We ran PBE0-D3(BJ)//ωB97X-D3(BJ) on the gas-phase dissociation RuOF4 → RuF4 + O (remark: not checked against measurements) and found that its bond dissociation energy (BDE) at 0 K is 3.18 eV.
We ran r2SCAN-D4//ωB97X-D3(BJ) on the gas-phase dissociative electron attachment e⁻ + SnCpCl3 → SnCpCl2 + Cl⁻ (remark: not checked against measurements) and found that its thermodynamic threshold energy at 0 K is -0.09 eV.
When an O atom (bonded to 2 In and 2 Zn; 3.56 Å from the defect) at an O vacancy holding two H (charge 0; as two H on metals; the missing O was bonded to 2 In, 1 Ga and 1 Zn; nearest metals Zn at 1.9 Å, In at 2.2 Å, Ga at 2.3 Å, In at 2.6 Å and Zn at 3.1 Å) in amorphous multicomponent oxide with In, Ga and Zn cations in a mole ratio of 2:1:2 is calculated with LAK on r2SCAN geometries (remark: such values missed their lab check; a learned potential made the glass; includes a lasting rearrangement of the glass), the ¹⁷O C_Q is -0.93 MHz.
When the reaction COBr(g) + e⁻ → CBr⁺(g) + O(g) + 2e⁻ is calculated with r2SCAN-D4//ωB97X-D3(BJ) (remark: not checked against measurements), the thermodynamic threshold energy at 0 K is 16.60 eV.
We ran DFT-PBEsol on Au2Be [I4/mmm] and found that its cell parameter a is 2.899 Å and its cell length c is 9.995 Å.
When gas-phase OH⁺ formation via e⁻ + Ni(OH)2 → Ni(OH) + OH⁺ + 2e⁻ is calculated with ωB97M-V//ωB97X-D3(BJ) (remark: not checked against measurements), the thermodynamic threshold energy at 0 K is 17.00 eV.
We ran hybrid DFT (HSE06) on a dangling bond of Ge3≡Ge• type near the Ge(001)/GeO2 interface (1.5 Å into the Ge from interface 2, total charge 0, reaction: Ge-H → bare Ge + H in a nearby bond) (remark: one path at one site in one model; may include a change elsewhere in the stack; more than one step, with one saddle converged; not checked against measurements) and found that its activation barrier in the forward direction is 1.77 eV.
When an unsupported (001) nanosheet comprising 6 cationic layers of orthorhombic Pca21-Hf0.5Zr0.5O2 (polar axis c, Hf and Zr in alternate planes, 1×2 cell, with 2 × (OH⁻ added on the positive face and H⁺ added on the negative face), doped with 1 La for Hf and 1 interstitial H per 53 Å² cell, dopants in the outermost cation layer at the polarization's positive face) is calculated with PBEsol on r2SCAN+rVV10 geometries (remark: the same calculation in r2SCAN+rVV10 missed its lab check; includes a lasting rearrangement of the host with the dopants in the middle), the segregation energy, E(La at site) − E(La at slab centre) is -1.580 eV per La.
We ran ωB97M-V//ωB97X-D3(BJ) on the gas-phase dissociative electron attachment e⁻ + Al(tBu) → Al⁻ + tBu (remark: not checked against measurements) and found that its thermodynamic threshold energy at 0 K is 2.19 eV.
We ran HSE06 on r2SCAN geometries on a Zn atom (bonded to 4 O; to 5 O without the defect; 2.66 Å from the defect) at an O vacancy holding one H (charge -1; as H on metal; the missing O was bonded to 3 In and 1 Zn; nearest metals In at 1.7 Å, Zn at 2.0 Å, Zn at 2.2 Å, Zn at 2.7 Å and Zn at 3.0 Å) in In-Zn-O in the amorphous phase (In:Zn at. ratio 1:3) (remark: such values missed their lab check; a learned potential made the glass; it may ionize in a larger cell; metals trap two of the electrons, and in HSE06 such forms are almost never as stable as charge +1) and found that its C_Q (e²qQ/h) of ⁶⁷Zn is 14.8 MHz.
We ran transition-state theory on rev-vdW-DF2//r2SCAN+rVV10 on the reaction MoCl5 → MoCl4* + Cl* at a full inhibitor layer of hexafluoroacetylacetone (enol) (bound by Hhfac + OH* → C5HO2F6* + H2O; 2.7 per nm²) on amorphous Al2O3 with 7.2 OH/nm² (1.11 nm² slab cell, gas phase at 10 Pa) (remark: not checked against measurements; a product has no bond to the surface, and might desorb; a surface atom is drawn up, over an unknown barrier; an unconfirmed saddle; one patch of a glass that a learned potential made; other bonds change too; the slab has a lower form; with estimated vibrations) and found that its log10 k_r (reverse reaction, k_r in s⁻¹) at 400 °C is -0.9.
When the band of the Ge-H stretch of GeH bonded to three Ge (12 modes per cell) on H–Ge(110) (one Ge–H bond per surface Ge) (1.4 nm² surface cell) is calculated with r2SCAN+rVV10, the bond length averaged over the stretching bonds is 1.543 Å and the longitudinal interatomic force constant (Cartesian IFC) of the bond is 14.8 eV/Å².